Formula, Case, Functional, Remark, Result
a free-standing (001) film of 6 cation layers cut from tetragonal (P42/nmc) ZrO2, "indexed on a 3.6 × 3.6 × 5.2 Å cell, with 1 HF taken up on each face per 26 Å² cell", LDA on r²SCAN+rVV10 geometries, "not checked against measurements; the film left that phase as it relaxed, and what it became depends on the search; sensitive to the arrangement of H", absolute difference in E_vac between the top and bottom surfaces 0.00 eV
"dimerized Ge(100) (2×1) with a monolayer of H, one on each dimer atom", "O atom (in ClMoO2; bonded to Mo; one of 2 alike) of the adsorbed product of the step Ge-H* + MoO2Cl2 → Ge-MoO2Cl* + HCl, 0.78 nm⁻² coverage", r²SCAN ΔSCF on r²SCAN+rVV10 geometries, "not checked against measurements; the product may have lower forms; less sure, as electrons probably drifted into a level that the hole pulls down", O 1s CLS vs. Mo-bonded O in gas-phase MoO2Cl2 -3.37 eV; core-hole screening part of the O 1s CLS relative to O bonded to Mo in an isolated MoO2Cl2 molecule -2.50 eV
MgO, "N interstitial migration, path: the lowest for long-range travel, charge -1", DFT-r2SCAN, not checked against measurements, activation barrier for hopping 1.27 eV
interstitial H in amorphous In-Zn-O with an In/Zn atomic ratio of 1/2, averaged over 8 sites with In1Zn1 surroundings, DFT-HSE06, a learned potential made the glass; not checked against measurements; in r2SCAN it would probably ionise first at some sites; a larger cell would probably lower r2SCAN's barrier at some sites, "lowest elementary-step migration energy of metal-bound H to another metal, charge -1 0.54 eV"
hcp Sr, r2SCAN-optimized geometry, PBEsol + Boltzmann transport with a constant relaxation time, the same calculation in r2SCAN missed its lab check on Hall coefficients for a constant mean free path, "ordinary Hall coefficient R0 at 295 K in a weak field parallel to a (negative for electron-like carriers) 6.81 ×10⁻¹⁰ m³/C; ordinary weak-field Hall coefficient at 295 K with the field along the c axis (negative for electron-like carriers) 35.3 ×10⁻¹⁰ m³/C; low-field ordinary Hall constant at 295 K, averaged over field directions (positive if hole-like) 16.3 ×10⁻¹⁰ m³/C"
3C-SiC, "Sc_C, relaxed off-site Sc, interstitial–vacancy-like configuration, defect charge +3, excluding scattering by free electrons and holes", HSE06 (partly with r²SCAN force constants) + T-matrix and Boltzmann transport, "the same calculation in r2SCAN missed its lab check on dopants that give free carriers; the defect's scattering is probably a little low; from a small supercell, whose images affect the defect strongly; rough, as an atom is too loosely held to be harmonic", lattice thermal conductivity (LTC) with 1 × 10^17 defects/cm^3 at T = 300 K 526 W/m·K; κ_lat(300 K) at a defect concentration of 1×10¹⁸ cm⁻³ 496 W/m·K; 300 K lattice thermal conductivity at a defect density of 1E19 cm-3 358 W/m·K; 300 K lattice thermal conductivity at a defect density of 1E20 cm-3 139 W/m·K
"Si(111), with one H on each top Si atom", "etch step (*Si)GeH2Cl + HF(g) + H2O(g) → *SiH + GeH2ClF(g) + H2O(g) (HF breaking the last Ge-Si back bond, with H2O as the proton's relay), 1.15 nm² cell", transition-state theory on r²SCAN+rVV10, this method missed its lab check on barriers, log10(k/s⁻¹) from the adsorbed state at 25 °C -19.9; log10(k/s⁻¹) from the adsorbed state at 250 °C -6.7; log10(k/s⁻¹) from the adsorbed state at 600 °C 0.2
one Ta atom on free-standing monolayer 1H-MoSe2 with one Se vacancy in the upper face, "where it lands from above, in a periodic sheet of 80 atoms", r²SCAN+rVV10, -, "absolute HOMO level on the vacuum scale, atom side -4.28 eV; lowest unoccupied molecular orbital (LUMO) energy with respect to the vacuum on the atom's side of the sheet -3.86 eV"